First-principles data

Compound; System; Theory; Remark; Energy of the final state relative to the neutral site alone and HF in the gas [eV]
unbroken Hf-O bond near the interface between amorphous HfO2 and a single MoS2 layer; 2.1 Å into the amorphous HfO2 from interface 1, total charge 0, reaction: Hf-O + HF → Hf-F + H-O; RPBE; "one path at one site in one model; not checked against measurements"; -0.19